Ni3IrS8 (space group P-3m1), (0001) surface, no spin / DFT-r2SCAN / specific surface energy: 0.09 J/m^2
Mg2PtCu3 (space group R-3m), (10-11) surface / DFT-r2SCAN / specific surface energy: 1.47 J/m^2
(100) Na₂GeO₃ surface (space group Cmc2₁) / DFT-r2SCAN / specific surface energy: 0.46 J/m^2
(103) Ru₃Nb₅O₁₆ surface (space group P4̄2₁m) / DFT-r2SCAN / specific surface energy: 1.53 J/m^2
Co3NiPt5 (space group I4mm), (001) surface / DFT-r2SCAN / specific surface energy: 1.64 J/m^2
BeCoRhO4 (space group P4122), (101) surface, no spin / DFT-r2SCAN (remark: may be polar) / specific surface energy: 1.95 J/m^2
Ca2Lu2O5 (space group R-3m), (0001) surface / r2SCAN+rVV10 / specific surface energy: 0.37 J/m^2
(110) Na₃SbS₄ surface (space group C2) / DFT (LDA) (remark: may be polar) / specific surface energy: 0.34 J/m^2
(310) Al₇As₄PS₃ surface (space group Pmc2₁) / r2SCAN+rVV10 / specific surface energy: 0.81 J/m^2
(110) TiPt₂ surface (space group Immm) / DFT-r2SCAN / specific surface energy: 1.74 J/m^2
(201) HfZr₂Ni₂ surface (space group P4/mbm), spin-restricted / DFT-r2SCAN / specific surface energy: 1.82 J/m^2
(101̄1) Lu₂PtSi₃ surface (space group P6/mmm) / DFT-r2SCAN / specific surface energy: 1.49 J/m^2
(0001) W₆OBr₃Cl₇ surface (space group R32) / r2SCAN+rVV10 (remark: perhaps lowered by a distortion) / specific surface energy: 1.56 J/m^2
(101̄4) CrTiN₂ surface (space group R3̄m) / DFT-r2SCAN / specific surface energy: 1.50 J/m^2
(101̄) CsGaS₂-mC64 surface (space group C2/c) / DFT-r2SCAN / specific surface energy: 0.36 J/m^2
(112̄0) Th₂SiC surface (space group P6₃/mmc) / DFT-r2SCAN / specific surface energy: 0.40 J/m^2
(0001) Ca₆NiCu₅As₆ surface (space group P6̄2m), spin-restricted / DFT-r2SCAN / specific surface energy: 1.17 J/m^2
Hf5Hg2B8 (space group P-3m1), (0001) surface / DFT-r2SCAN / specific surface energy: 0.96 J/m^2
(112̄0) wurtzite LiBr surface / r2SCAN+rVV10 / specific surface energy: 0.28 J/m^2
(111) TbYPt₆ surface (space group Fm3̄m) / r2SCAN+rVV10 / specific surface energy: 2.06 J/m^2
(101) NaO₂ surface (space group Pnnm) / DFT-r2SCAN / specific surface energy: 0.22 J/m^2
(0001) Ti₃Os₅Ge₂ surface (space group R3̄m) / DFT-r2SCAN (remark: may be polar) / specific surface energy: 2.88 J/m^2
(101) TiFeNi₄Al₂ surface (space group P4/mmm) / DFT-r2SCAN / specific surface energy: 2.25 J/m^2
(201) KHf₂S₄ surface (space group Pnma) / DFT-r2SCAN / specific surface energy: 0.57 J/m^2
(110) Tl₃CdBr₂Cl₃ surface (space group C2/m) / r2SCAN+rVV10 / specific surface energy: 0.32 J/m^2
ZrNi4In (space group F-43m), (311) surface / DFT-r2SCAN / specific surface energy: 2.00 J/m^2
(210) RuTeSe surface (space group P2₁3) / DFT-r2SCAN / specific surface energy: 1.23 J/m^2
(212) Nb₂OsB₂ surface (space group P4/mnc) / DFT-r2SCAN / specific surface energy: 2.89 J/m^2
(110) AgCuZnGeO₄ surface (space group I4̄) / r2SCAN+rVV10 / specific surface energy: 0.68 J/m^2
(110) Hf₂C surface (space group P4₂/mnm) / DFT-r2SCAN / specific surface energy: 2.43 J/m^2
(120) TlAg₂Zn₂(AsO₄)₃ surface (space group C2/c) / DFT-r2SCAN / specific surface energy: 0.61 J/m^2
MgCdSn2As4 (space group I-4), (110) surface / r2SCAN+rVV10 / specific surface energy: 0.73 J/m^2